Calculated properties

Task: estimate the DFT-HSE06 result for an O vacancy with added NH near the interface of amorphous HfO2 on amorphous In2O3 (at a depth of 1.0 Å in amorphous HfO2 from interface 1) (remark: one site in one model; a lower structure may be missing; the passivant doesn't stay bonded at the defect; its depth differs with its charge; not checked against measurements).
Answer: passivation reaction energy (negative if exothermic) exchanging atoms with N2 molecules and H2 molecules (Fermi level at mid-gap of amorphous In2O3) 0.22 eV and passivation reaction energy (negative if exothermic) from NH3, releasing H2 (Fermi level at mid-gap of amorphous In2O3) 1.34 eV

Task: estimate the HISS result for a regular Si-Si bond with added NH near the interface of SiO2 on Si(001) (model 3) (at a depth of 1.6 Å in the Si from interface 1) (remark: one site in one model; a lower structure may be missing; not checked against measurements).
Answer: passivation reaction energy (negative if exothermic) exchanging atoms with N2 molecules and H2 molecules (Fermi level at mid-gap of Si) -1.43 eV and passivation reaction energy (negative if exothermic) from NH3, releasing H2 (Fermi level at mid-gap of Si) -0.20 eV

Task: estimate the DFT-r2SCAN result for an O vacancy with added NH near the interface of amorphous HfO2 on amorphous In3GaZn2O8 (at a depth of 0.5 Å in amorphous In3GaZn2O8 from interface 1) (remark: one site in one model; a lower structure may be missing; not checked against measurements).
Answer: passivation reaction energy (negative if exothermic) exchanging atoms with N2 molecules and H2 molecules (Fermi level at mid-gap of amorphous In3GaZn2O8) -0.63 eV and passivation reaction energy (negative if exothermic) from NH3, releasing H2 (Fermi level at mid-gap of amorphous In3GaZn2O8) 0.36 eV

Task: estimate the DFT-HSE06 result for a C dangling bond (backed by three Si) with added NH2 near the interface of SiO2 on the polar faces of 4H-SiC (0.9 Å into the 4H-SiC from interface 2, the C face, (000-1), of 4H-SiC against SiO2) (remark: one site in one model; the site was built around H, so may be tight; a lower structure may be missing; not checked against measurements).
Answer: passivation reaction energy (negative if exothermic) exchanging atoms with N2 molecules and H2 molecules (Fermi level at mid-gap of 4H-SiC) -1.32 eV and passivation reaction energy (negative if exothermic) from NH3, releasing 1/2 H2 (Fermi level at mid-gap of 4H-SiC) -0.21 eV

Q: What does HISS give for a Si dangling bond (backed by three Si) with added NH2 near the interface of HfO2 on Si(001) (interface 1 (HfO2 on the upper Si(001) face), 0.6 Å into the Si) (remark: one site in one model; the site was built around H, so may be tight; a lower structure may be missing; the passivant also bonds to other atoms; not checked against measurements)?
A: The passivation reaction energy (negative if exothermic) exchanging atoms with N2 molecules and H2 molecules (Fermi level at mid-gap of Si) is -1.91 eV and the passivation reaction energy (negative if exothermic) from NH3, releasing 1/2 H2 (Fermi level at mid-gap of Si) is -0.69 eV.

Task: estimate the DFT-r2SCAN result for an O vacancy with added NH near the interface of amorphous Al2O3 on amorphous InGaZn4O7 (at a depth of 0.2 Å in amorphous Al2O3 from interface 1) (remark: one site in one model; a nearby site is lower; a lower state of another sort isn't counted; a lower structure may be missing; not checked against measurements).
Answer: passivation reaction energy (negative if exothermic) exchanging atoms with N2 molecules and H2 molecules (Fermi level at mid-gap of amorphous InGaZn4O7) 0.13 eV and passivation reaction energy (negative if exothermic) from NH3, releasing H2 (Fermi level at mid-gap of amorphous InGaZn4O7) 1.12 eV

Task: estimate the DFT-r2SCAN result for the oxygen vacancy complexed with NH in the vicinity of the SiO2/InGaZnO4 interface (both amorphous, model 2) (at a depth of 1.2 Å in amorphous InGaZnO4 from interface 1) (remark: one site in one model; the defect moves or rebonds away from this site; a nearby site is lower; a lower structure may be missing; not checked against measurements).
Answer: passivation reaction energy (negative if exothermic) exchanging atoms with N2 molecules and H2 molecules (Fermi level at mid-gap of amorphous InGaZnO4) -0.32 eV and passivation reaction energy (negative if exothermic) from NH3, releasing H2 (Fermi level at mid-gap of amorphous InGaZnO4) 0.67 eV